First-principles data

| crystal | symmetry | system | theory | density of electronic states g(E) within roughly 0.2 eV on either side of the Fermi level [states/eV per atom] |
|---|---|---|---|---|
| YAlSi | I41md | (110) surface, 5.7 Å film | DFT (r2SCAN) | 0.468 |